LAK on r2SCAN geometries predicts that an In atom (bonded to 5 O; to 6 O without the defect; 2.47 Å from the defect) at an O vacancy (charge +2; the missing O was bonded to 2 In and 1 Ga; nearest metals In at 2.5 Å, Ga at 3.0 Å, In at 3.0 Å, Zn at 3.1 Å and In at 3.3 Å) in InGaZnO₄ in a low-density amorphous state at 5.53 g/cm³ (remark: such values missed their lab check, which had only other elements; a learned potential made the glass) has a ¹¹⁵In nuclear quadrupole coupling constant (C_Q) of 242 MHz.

DFT-HSE06 predicts that Cu replacing Si in α-quartz SiO₂ (remark: this method missed its lab check on levels) has a FWHM at 300 K of the luminescence from hole capture by a centre of charge -2 of 0.76 eV.